First-principles data

| Compound | Symmetry | System | Method | Remark | Specific surface energy [J/m²] |
|---|---|---|---|---|---|
| CoAgCu | P3m1 | (11-20) surface, 6.6 Å film | DFT (r2SCAN) | not the ground state; doubtful: it includes the strain energy of another functional's geometry | 1.28 |